Calculated properties

| Crystal | Space group | Case | Theory | Remark | Defect formation energy of the -2 charge state for E$_F$ at the valence band edge [eV] |
|---|---|---|---|---|---|
| orthorhombic Mg$_2$N$_3$V | Cmc2$_1$, No. 36 | Ni$_{Mg}$ center, under the most favorable growth conditions for the defect | r²SCAN with HSE06 band edges | further charges may be stable | 7.68 |